compound; system; theory; remark; result
amorphous phase of Al3O3N; reaction Al-N + HCl → Al-Cl + H-N of one molecule with one Al-N bond, at one 1.87 Å bond picked for a low transition state, with the attacked Al bonded to 2 O and 2 N, and the leaving N to 4 Al at angles of 82°, 110° and 156° to the bond, in the product; r2SCAN+rVV10; "a learned potential made the glass; other bonds change too; the molecule falls apart with no barrier"; "net atomic charge on the attacked Al (Bader) 2.44 e; AIM charge on the departing nitrogen atom -2.09 e; Bader charge on the Cl atom of the molecule -0.84 e; Bader charge q(H) of the transferred atom 0.46 e"
amorphous Al2SiO5; reaction Al-O + HBr → Al-Br + H-O of one molecule with one Al-O bond, at one 1.92 Å bond picked for a low transition state and for a low product, with the attacked Al bonded to 5 O, and the leaving O to 3 Al at angles of 124° and 127° to the bond, at the transition state; r2SCAN+rVV10; a learned potential made the glass; "net atomic charge on the attacked Al (Bader) 2.51 e; AIM charge on the departing oxygen atom -1.60 e; Bader charge on the Br atom of the molecule -0.36 e; Bader charge q(H) of the transferred atom 0.31 e"